{"formula": "KRb3Sr4Bi4", "sg": "I4mm", "xc": "SevenNet-0+D3(BJ) (machine-learned potential)", "remark": "doubtful: it relaxed to a cell whose proportions differ from the given one's by over 8%; without LO-TO splitting", "highest phonon wavenumber at q = 0 (without LO–TO splitting) [1/cm]": 113}
{"formula": "AsCa₂H", "sg": "P3̄m1", "xc": "PET-MAD-S 1.6 (machine-learned potential)", "remark": "without LO-TO splitting", "highest phonon wavenumber at q = 0 (without LO–TO splitting) [1/cm]": 519}
{"formula": "Ga₆N₈SnZn", "sg": "P4̄2m", "xc": "r2SCAN", "remark": "without LO-TO splitting", "highest phonon wavenumber at q = 0 (without LO–TO splitting) [1/cm]": 726}
{"formula": "In₃PTe₂", "sg": "I4/mmm", "xc": "MACE-MPA-0 (machine-learned potential)", "remark": "doubtful: it relaxed to a cell whose proportions differ from the given one's by over 8%; without LO-TO splitting", "highest phonon wavenumber at q = 0 (without LO–TO splitting) [1/cm]": 265}
{"formula": "BiCa₂Rb₂Sb", "sg": "P4mm", "xc": "r2SCAN", "remark": "without LO-TO splitting", "highest phonon wavenumber at q = 0 (without LO–TO splitting) [1/cm]": 194}
{"formula": "CHf₃N₃Zr", "sg": "Pm3̄m", "xc": "SevenNet-l3i5 (machine-learned potential)", "remark": "without LO-TO splitting", "highest phonon wavenumber at q = 0 (without LO–TO splitting) [1/cm]": 539}
{"formula": "Al₂CsKPb₂", "sg": "P4mm", "xc": "r2SCAN", "remark": "without LO-TO splitting", "highest phonon wavenumber at q = 0 (without LO–TO splitting) [1/cm]": 252}
{"formula": "magnesium cyanamide", "sg": "R3̄m", "case": "under biaxial strain of +2% in the (112̄0) plane", "xc": "r2SCAN", "remark": "without LO-TO splitting", "highest phonon wavenumber at q = 0 (without LO–TO splitting) [1/cm]": 2145}